The point defect Li_Ca in α-CaF2 was studied in r²SCAN with HSE06 band edges, where its transition level above valence band (+1/0) equals 0.50 eV, its transition level below conduction band (+1/0) equals 8.95 eV, its transition level above valence band (0/-1) equals 1.48 eV and its transition level below conduction band (0/-1) equals 7.97 eV.
The point defect Cl_S in CuPt2S4 in P2/m (lattice site 2m, reduced coordinates (0.25, 0, 0.76)) was studied in DD-RSH-CAM, where its transition level above valence band (+1/0) equals 0.75 eV and its transition level below conduction band (+1/0) equals 0.10 eV.
Se on In's site in In2Se3 in Imm2 was studied in hybrid DFT (HSE06), where its transition level above valence band (+1/0) equals 0.17 eV, its transition level below conduction band (+1/0) equals 0.96 eV, its transition level above valence band (0/-1) equals 0.36 eV and its transition level below conduction band (0/-1) equals 0.78 eV.
Within hybrid DFT (HSE06), the point defect N_O in CaSc2O4 in Cmcm (4a site at (0, 0, 0)) (remark: further charges may be stable) is found to have a transition level above valence band (0/-1) of 1.83 eV and a transition level below conduction band (0/-1) of 2.66 eV.
Pt vacancy in pyrite-type PtP2 in Pa-3 was studied in r²SCAN with HSE06 band edges (remark: further charges may be stable), where its transition level above valence band (+1/0) equals 0.22 eV, its transition level below conduction band (+1/0) equals 1.46 eV, its transition level above valence band (0/-1) equals 0.56 eV, its transition level below conduction band (0/-1) equals 1.12 eV, its transition level above valence band (-1/-2) equals 0.84 eV and its transition level below conduction band (-1/-2) equals 0.84 eV.
The point defect V_Ga in magnetoplumbite-type SrGa12O19 (2a site at (0, 0, 0)) was studied in hybrid DFT (HSE06) (remark: By its imaginary polar vibration the perfect crystal would distort at 0 K, and these numbers are for the undistorted form), where its transition level above valence band (-1/-3) equals 1.18 eV and its transition level below conduction band (-1/-3) equals 2.81 eV.
Within DD-RSH-CAM, the point defect V_P in wurtzite GaP (remark: further charges may be stable) is found to have a transition level above valence band (+1/-1) of 1.16 eV, a transition level below conduction band (+1/-1) of 1.13 eV, a transition level above valence band (-1/-3) of 1.88 eV and a transition level below conduction band (-1/-3) of 0.42 eV.
The point defect Li_Hg in Cu2HgSnTe4 in I-42m was studied in r²SCAN+rVV10 with HSE06 band edges, where its transition level above valence band (0/-1) equals 0.03 eV and its transition level below conduction band (0/-1) equals 0.36 eV.
Within hybrid DFT (HSE06), O on N's site next to a vacancy of N in beta-Si3N4 in P63/m (remark: the host may rearrange around O_N–v_N(-3); the host may rearrange around O_N–v_N(-4); O_N–v_N(-4) may not be converged) is found to have a transition level above valence band (-3/-4) of 5.31 eV and a transition level below conduction band (-3/-4) of 0.46 eV.
The point defect Cl_C in B4C in Cm (2a site at (0.57, 0, 0.92)) was studied in r²SCAN with HSE06 band edges (remark: further charges may be stable), where its transition level above valence band (0/-2) equals 3.15 eV and its transition level below conduction band (0/-2) equals 0.65 eV.
The point defect F_O in Ag2Mo2O7 in P-1 (atomic position 2i: 0.17, 0.05, 0.67) was studied in r²SCAN with HSE06 band edges (remark: further charges may be stable), where its transition level above valence band (+1/0) equals 2.10 eV and its transition level below conduction band (+1/0) equals 0.99 eV.
The point defect Al_Zn in AgZnPS4 in Pna21 was studied in DD-RSH-CAM (remark: further charges may be stable), where its transition level above valence band (+1/-1) equals 2.98 eV, its transition level below conduction band (+1/-1) equals 0.94 eV, its transition level above valence band (-1/-3) equals 3.70 eV and its transition level below conduction band (-1/-3) equals 0.22 eV.
Within hybrid DFT (HSE06), the point defect V_S in chalcopyrite CuAlS2 is found to have a transition level above valence band (+2/0) of 0.56 eV, a transition level below conduction band (+2/0) of 2.60 eV, a transition level above valence band (0/-1) of 2.21 eV and a transition level below conduction band (0/-1) of 0.95 eV.
The point defect V_N in Sr2CrN3 in P-1 (atomic position 2i: 0.4, 0.84, 0.91) was studied in r²SCAN with HSE06 band edges, where its transition level above valence band (+1/0) equals 1.26 eV and its transition level below conduction band (+1/0) equals 0.70 eV.
The point defect H_i in Sn2O(CN2) in Pccn was studied in r²SCAN with HSE06 band edges, where its transition level above valence band (+1/-1) equals 1.07 eV and its transition level below conduction band (+1/-1) equals 0.93 eV.
Within DD-RSH-CAM, the point defect I_Te in RhGeTe in Pbca (remark: further charges may be stable) is found to have a transition level above valence band (+1/0) of 0.50 eV and a transition level below conduction band (+1/0) of 0.00 eV.
The point defect N_S in defect chalcopyrite ZnGa2S4 was studied in r²SCAN with HSE06 band edges, where its transition level above valence band (0/-1) equals 1.38 eV and its transition level below conduction band (0/-1) equals 2.16 eV.
Within r²SCAN with HSE06 band edges, N on O's site in Ba2CaC6O6N6 in R-3 is found to have a transition level above valence band (+1/0) of 0.93 eV, a transition level below conduction band (+1/0) of 5.10 eV, a transition level above valence band (0/-1) of 2.90 eV and a transition level below conduction band (0/-1) of 3.13 eV.
The point defect V_Sr in SrCa2Se3 in P-3m1 was studied in r²SCAN+rVV10 with HSE06 band edges, where its transition level above valence band (-1/-2) equals 0.82 eV and its transition level below conduction band (-1/-2) equals 2.15 eV.
The Ge_C–C_i center in diamond (C) was studied in hybrid DFT (HSE06), where its transition level above valence band (+1/0) equals 0.95 eV, its transition level below conduction band (+1/0) equals 4.35 eV, its transition level above valence band (0/-1) equals 3.05 eV and its transition level below conduction band (0/-1) equals 2.25 eV.
Dy replacing Cu in Cu$_{2}$MgSiTeSe$_{3}$ in No. 8 was studied in hybrid DFT (HSE06) (remark: further charges may be stable; 4f levels left out), where its transition level above valence band (+2/0) equals 1.11 eV and its transition level below conduction band (+2/0) equals 0.67 eV.
Within DD-RSH-CAM, Br vacancy in Nb3SBr7 in P3m1 (site 3d at 0.5 0.5 0.23) is found to have a transition level above valence band (+1/0) of 1.45 eV, a transition level below conduction band (+1/0) of 0.59 eV, a transition level above valence band (0/-1) of 1.53 eV and a transition level below conduction band (0/-1) of 0.50 eV.
Within hybrid DFT (HSE06), the point defect Ti_Ta in Ta2PdS6 in C2/m is found to have a transition level above valence band (0/-1) of 0.01 eV and a transition level below conduction band (0/-1) of 0.29 eV.
Within r²SCAN with HSE06 band edges, the point defect V_Na in Na14Cd2O9 in P-3 (2c site (0, 0, 0.25)) (remark: further charges may be stable) is found to have a transition level above valence band (0/-1) of 1.38 eV and a transition level below conduction band (0/-1) of 1.51 eV.